DFT results

Crystal & Symmetry & System & Method & Remark & Result \\
\hline
Na3GaF6 & P21/c & electrons & r²SCAN with spin–orbit coupling & - & peak thermoelectric power factor per relaxation time at room temperature 3.2 ×10¹⁰ W/(m K² s); peak thermoelectric power factor per relaxation time at 600 K 8.8 ×10¹⁰ W/(m K² s); peak thermoelectric power factor per relaxation time at 900 K 16 ×10¹⁰ W/(m K² s) \\
Ag$_{3}$SbSe$_{2}$S$_{2}$ & C2 & free holes & r²SCAN with spin–orbit coupling & The undoped crystal's own electrons and holes change the coefficient by 10 μV/K or more up to 10¹⁸ per cm³ at 600 K and up to 10¹⁹ at 900 K, and the second set's often at heavier doping and lower temperature too. Those values, of which some even have their sign reversed, hang on the gap, and on giving electrons and holes the same relaxation time. r2SCAN usually makes a gap too narrow. HSE06 gives these bands a gap of 1.07 eV & (PF/τ)_max (300 K, abs(S) ≥ 100 μV/K) 7.5 ×10¹⁰ W/(m K² s) \\
AgP$_{3}$O$_{8}$ & C2/m & electron transport & HSE06 with spin–orbit coupling & - & peak thermoelectric power factor per relaxation time at room temperature 3.1 ×10¹⁰ W/(m K² s); peak thermoelectric power factor per relaxation time at 600 K 8.7 ×10¹⁰ W/(m K² s); peak thermoelectric power factor per relaxation time at 900 K 16 ×10¹⁰ W/(m K² s) \\
Pb$_{3}$Zr$_{2}$TiO$_{9}$ & Cm & free holes & r²SCAN with spin–orbit coupling & - & peak thermoelectric power factor per relaxation time at room temperature 7.7 ×10¹⁰ W/(m K² s); peak thermoelectric power factor per relaxation time at 600 K 21 ×10¹⁰ W/(m K² s); peak thermoelectric power factor per relaxation time at 900 K 39 ×10¹⁰ W/(m K² s) \\
BaBe2Si2O7 & Pmn21 & holes & r²SCAN with spin–orbit coupling & The holes are so heavy that they may hop rather than move in bands, which the calculation assumes & peak thermoelectric power factor per relaxation time at room temperature 11 ×10¹⁰ W/(m K² s); peak thermoelectric power factor per relaxation time at 600 K 18 ×10¹⁰ W/(m K² s); peak thermoelectric power factor per relaxation time at 900 K 20 ×10¹⁰ W/(m K² s) \\
AgSnSeF & P4/nmm & free holes & r²SCAN with spin–orbit coupling & The undoped crystal's own electrons and holes change the coefficient by 10 μV/K or more up to 10¹⁸ per cm³ at 900 K, and the second set's often at heavier doping and lower temperature too. Those values hang on the gap, and on giving electrons and holes the same relaxation time. r2SCAN usually makes a gap too narrow. HSE06 gives these bands a gap of 1.60 eV & peak thermoelectric power factor per relaxation time at room temperature 38 ×10¹⁰ W/(m K² s); peak thermoelectric power factor per relaxation time at 600 K 70 ×10¹⁰ W/(m K² s); peak thermoelectric power factor per relaxation time at 900 K 92 ×10¹⁰ W/(m K² s) \\
PdGeS & Pca2$_{1}$ & electron transport & HSE06 with spin–orbit coupling & - & (PF/τ)_max (600 K, abs(S) ≥ 100 μV/K) 22 ×10¹⁰ W/(m K² s); (PF/τ)_max (900 K, abs(S) ≥ 100 μV/K) 47 ×10¹⁰ W/(m K² s) \\
YInO$_{3}$ & Pnma & free holes & HSE06 with spin–orbit coupling & - & (PF/τ)_max (300 K, abs(S) ≥ 100 μV/K) 6.0 ×10¹⁰ W/(m K² s) \\
PrBi$_{2}$O$_{4}$Cl & P4/mmm & electron transport & r²SCAN with spin–orbit coupling & - & peak thermoelectric power factor per relaxation time at room temperature 2.5 ×10¹⁰ W/(m K² s); peak thermoelectric power factor per relaxation time at 600 K 7.0 ×10¹⁰ W/(m K² s); peak thermoelectric power factor per relaxation time at 900 K 12 ×10¹⁰ W/(m K² s) \\
Ti3O3N2 & Cm & electrons & HSE06 with spin–orbit coupling & - & peak thermoelectric power factor per relaxation time at room temperature 9.1 ×10¹⁰ W/(m K² s); peak thermoelectric power factor per relaxation time at 600 K 20 ×10¹⁰ W/(m K² s); peak thermoelectric power factor per relaxation time at 900 K 28 ×10¹⁰ W/(m K² s) \\
InP4N7 & Pmn21 & electrons & HSE06 with spin–orbit coupling & - & peak thermoelectric power factor per relaxation time at room temperature 20 ×10¹⁰ W/(m K² s); peak thermoelectric power factor per relaxation time at 600 K 41 ×10¹⁰ W/(m K² s); peak thermoelectric power factor per relaxation time at 900 K 51 ×10¹⁰ W/(m K² s) \\
Tb(HCO$_{2}$)$_{3}$ & R3m & electron transport & r²SCAN with spin–orbit coupling & - & peak thermoelectric power factor per relaxation time at room temperature 9.2 ×10¹⁰ W/(m K² s); peak thermoelectric power factor per relaxation time at 600 K 25 ×10¹⁰ W/(m K² s); peak thermoelectric power factor per relaxation time at 900 K 41 ×10¹⁰ W/(m K² s) \\
CaZnAsF & P4/nmm & electrons & r²SCAN with spin–orbit coupling & - & peak thermoelectric power factor per relaxation time at room temperature 6.4 ×10¹⁰ W/(m K² s); peak thermoelectric power factor per relaxation time at 600 K 24 ×10¹⁰ W/(m K² s); peak thermoelectric power factor per relaxation time at 900 K 53 ×10¹⁰ W/(m K² s) \\
Sr$_{2}$CaP$_{2}$ & Cmc2$_{1}$ & electron transport & r²SCAN with spin–orbit coupling & - & peak thermoelectric power factor per relaxation time at room temperature 6.8 ×10¹⁰ W/(m K² s); peak thermoelectric power factor per relaxation time at 600 K 18 ×10¹⁰ W/(m K² s); peak thermoelectric power factor per relaxation time at 900 K 29 ×10¹⁰ W/(m K² s) \\
SrSn(PO4)2 & C2/c & holes & r²SCAN with spin–orbit coupling & - & peak thermoelectric power factor per relaxation time at room temperature 8.2 ×10¹⁰ W/(m K² s); peak thermoelectric power factor per relaxation time at 600 K 18 ×10¹⁰ W/(m K² s); peak thermoelectric power factor per relaxation time at 900 K 21 ×10¹⁰ W/(m K² s) \\
C$_{4}$H$_{12}$N$_{12}$Na$_{2}$O$_{6}$ & C2/m & electron transport & HSE06 with spin–orbit coupling & The electrons are so heavy that they may hop rather than move in bands, which the calculation assumes & peak thermoelectric power factor per relaxation time at room temperature 0.69 ×10¹⁰ W/(m K² s); peak thermoelectric power factor per relaxation time at 600 K 0.36 ×10¹⁰ W/(m K² s); peak thermoelectric power factor per relaxation time at 900 K 0.25 ×10¹⁰ W/(m K² s) \\